Calculated properties

RhCo in P3m1
functional: GGA-PBE
remark: not the ground state
length of lattice vector a: 2.640 angstrom
lattice parameter c: 8.408 angstrom
density ρ: 10.59 g/cm3
nearest-neighbor distance averaged over all atoms: 2.525 angstrom